Formula & System & Functional & Remark & Result \\
\hline
amorphous SiO$_{2}$ surface with an OH density of 4.1 nm⁻² & reaction O-[C5H13O2Si]* + HfCl4 → O-HfCl3* + [C5H13O2Si]Cl at a full inhibitor layer of trimethoxy(propyl)silane (bound by Si(nPr)(OMe)3 + H* → SiC5H13O2* + CH4O; 2.8 per nm²), less one molecule per cell,, 1.45 nm² cell & HSE06-D3(BJ)//r²SCAN+rVV10 & not checked against measurements; an unconfirmed saddle; one patch of a glass that a learned potential made; the slab has a lower form & E$_{TS}$ − E(separated reactants) 0.89 eV; E$_{TS}$ − E$_{IS}$, with the adsorbed state as initial state (IS) 2.24 eV \\
bare ruthenium(0001) & reaction [C4H4S]* + Ru(tmm)(CO)3 → [C4H4S]Ru(tmm)(CO)2* + CO (Ru(tmm)(CO)3 = tricarbonyl(trimethylenemethane)ruthenium) at a full inhibitor layer of thiophene (bound by thiophene → C4H4S*; 2.5 per nm²), less one molecule per cell,, 1.57 nm² cell & rev-vdW-DF2//r²SCAN+rVV10 & not checked against measurements; the top may be a constrained point on the way into the layer & E$_{TS}$ − E(separated reactants) -0.23 eV \\
amorphous Si$_{3}$N$_{4}$ with surface densities of 4.3 NH$_{2}$ and 4.3 NH per nm² & reaction N-H* + HfCp(NMe2)3 → N-Hf(C5H5)(NMe2)2* + HNMe2 (HfCp(NMe2)3 = (cyclopentadienyl)tris(dimethylamido)hafnium) at a full inhibitor layer of acetylacetone (enol) (bound by Hacac + NH2* → C5H7O2* + NH3; 3.4 per nm²), less one molecule per cell,, 1.16 nm² cell & r²SCAN+rVV10 & not checked against measurements; from a constrained structure, not a true saddle; its edge-sharing tetrahedra may be unusually reactive; one patch of a glass that a learned potential made; the slab has a lower form & E$_{TS}$ − E(separated reactants) 1.32 eV; E$_{TS}$ − E$_{IS}$, with the adsorbed state as initial state (IS) 2.23 eV; E$_{TS}$(inhibited) − E$_{TS}$(uninhibited), each at its best site 1.80 eV \\
bare tungsten(110) & reaction Ta(NtBu)(NMe2)3 → Ta(NtBu)(NMe2)2* + NMe2* (Ta(NtBu)(NMe2)3 = (tert-butylimido)tris(dimethylamido)tantalum) at a full inhibitor layer of aniline (bound by aniline → C6H6N* + ½ H2; 2.0 per nm²), less one molecule per cell,, 1.48 nm² cell & rev-vdW-DF2//r²SCAN+rVV10 & not checked against measurements; an unconfirmed saddle & E$_{TS}$ − E(separated reactants) -1.81 eV; E$_{TS}$ − E$_{IS}$, with the adsorbed state as initial state (IS) 0.18 eV; E$_{TS}$(inhibited) − E$_{TS}$(uninhibited), each at its best site 1.91 eV \\
Al$_{2}$O$_{3}$ with an amorphous structure & reaction Al-O + H2O → Al-OH + H-O of one molecule with one Al-O bond, mean over 3 typical bonds & PBE0-D3(BJ) on r²SCAN+rVV10 geometries & barely checked against measurements; a learned potential made the glass; probably about 0.2 eV too low, to judge by coupled cluster on molecules; the search is unsure in glasses with a metal; many such bonds gave no path; at some sites the attacked bond doesn't fully break; at some sites it includes a lasting rearrangement of the glass; at some sites a higher saddle may lie on the way & E$_{TS}$ (vs. free gas + empty glass) 1.91 eV \\
amorphous HfO2 with 6.7 OH per nm² & reaction O-H* + HfCp(NMe2)3 → O-Hf(C5H5)(NMe2)2* + HNMe2 (HfCp(NMe2)3 = (cyclopentadienyl)tris(dimethylamido)hafnium) at a full inhibitor layer of aniline (bound by aniline + OH* → C6H6N* + H2O; 4.2 per nm²), less one molecule per cell,, 1.19 nm² cell & HSE06-D3(BJ)//r²SCAN+rVV10 & not checked against measurements; a surface atom is drawn up, over an unknown barrier; an unconfirmed saddle; one patch of a glass that a learned potential made & E$_{TS}$ − E(separated reactants) 0.74 eV; E$_{TS}$ − E$_{IS}$, with the adsorbed state as initial state (IS) 1.64 eV; E$_{TS}$(inhibited) − E$_{TS}$(uninhibited), each at its best site 2.49 eV \\